DFT results

ZrZnO3 (space group P63mc, hexagonal)
functional: r²SCAN
mass density: 5.72 g/cm³
E_coh: 5.90 eV per atom

Pb2Os5Na3 (space group P21/m, monoclinic)
functional: r²SCAN
theoretical band gap: 0.00 eV

CuBe4O5 (space group P42/mmc)
functional: r2SCAN+U
maximum local moment m_max: 0.66 μ_B
net magnetization: 0.00 T
energy advantage of parallel spin alignment over the best alternative arrangement: -3 meV per magnetic atom

Ir3TiO8 (space group P2, monoclinic)
functional: r²SCAN
mass density: 9.92 g/cm³
energy relative to competing phases: 105 meV per atom
E_coh: 5.50 eV per atom
electronic DOS g(EF): 0.28 per eV per atom

Ru3Fe6UY2B6 (space group R-3m, rhombohedral)
functional: r²SCAN
total magnetic moment per atom: 0.50 μB per atom

V3O4 (space group I41md, tetragonal), double counting: following, kelvin: 600
functional: PBEsol+DMFT at 600 K, paramagnetic
DMFT bandgap Eg in the PM phase: 0.0 eV
largest dynamically screened local magnetic moment along a single axis in the paramagnetic phase (DMFT): 2.30 μ_B
largest unscreened (instantaneous) local moment along one axis within DMFT: 2.52 μ_B

ZrMo2O5 (space group P1)
functional: r²SCAN
formation energy: -2.42 eV per atom

Ti2RuO6 (space group Cmmm)
functional: r2SCAN+U, by a search for non-collinear orders
net magnetic moment (non-collinear calculation): 0.00 μB per formula unit

RbPO3(10-2) (space group P21/c, monoclinic)
functional: r²SCAN
surface energy σ: 0.26 J m-2

MoNb2Te4 (space group I4/mmm, tetragonal)
functional: r2SCAN+rVV10
volume per atom: 23.9 A^3/atom

Ac2NI3 (space group P-1, triclinic), NM calculation
functional: vdW-DF-cx
volume per atom: 34.1 A^3/atom

NiSb3O6 (space group Cmmm, orthorhombic)
functional: r2SCAN+U+rVV10
maximum local moment m_max: 1.66 μ_B
net magnetization: 0.00 T
absolute DOS spin polarization at EF: 0.00 %
energy advantage of parallel spin alignment over the best alternative arrangement: -5 meV per magnetic atom